tetragonal Fr$_{2}$AsOF$_{5}$ (I4mm) by LDA -> bulk modulus K 24 GPa
rhombohedral Cd$_{2}$GaBiO$_{6}$ (cadmium gallium bismuth oxide) (R3), on the lattice of Mg2GaBiO6 by PBEsol -> bulk modulus K 246 GPa
rhombohedral Hg$_{2}$Cd$_{3}$Se$_{3}$Te$_{2}$ (R3m) by PET-OMat-S (machine-learned potential) -> bulk modulus K 38 GPa
hexagonal ScTi$_{2}$B$_{6}$ (scandium titanium boride) (P6/mmm) by HSE06 -> bulk modulus K 246 GPa
rhombohedral CrVCo$_{4}$Al$_{2}$ intermetallic (R$\bar{3}$m) by PET-OMat-S (machine-learned potential) -> bulk modulus K 193 GPa
rhombohedral CaZrN$_{2}$ (calcium zirconium nitride) (R$\bar{3}$m) by r2SCAN -> bulk modulus K 175 GPa
half-Heusler NbIrGe (F$\bar{4}$3m) by PBEsol -> bulk modulus K 208 GPa
CrP2 (P63/mmc) by PET-OMat-S (machine-learned potential) -> bulk modulus K 127 GPa
CoNi8 (I4/mmm) by EAM (force field) -> bulk modulus K 180 GPa
rhombohedral Nb$_{2}$Co$_{3}$Cu intermetallic (R$\bar{3}$m) by PET-OMat-S (machine-learned potential) -> bulk modulus K 189 GPa
monoclinic Sr$_{2}$Hf$_{2}$ZrO$_{8}$ (strontium hafnium zirconium oxide) (C2/m) by MACE-MPA-0 (machine-learned potential) -> bulk modulus K 103 GPa
monoclinic Sr$_{2}$MgO$_{2}$I$_{2}$ (C2/m) by PBEsol -> bulk modulus K 35 GPa
tetragonal NbPt$_{6}$Sn intermetallic (P4/mmm) by HSE06 -> bulk modulus K 240 GPa
hexagonal Fe$_{6}$In$_{2}$SnSb (iron indium tin antimonide) (P$\bar{6}$m2) by SevenNet-0 (machine-learned potential) -> bulk modulus K 100 GPa
monoclinic Sn$_{2}$Cr$_{3}$Se$_{8}$ (tin chromium selenide) (C2/m) by MACE-MPA-0 (machine-learned potential) -> bulk modulus K 25 GPa
cubic HfMnIrSn intermetallic (F$\bar{4}$3m) by BLYP -> bulk modulus K 178 GPa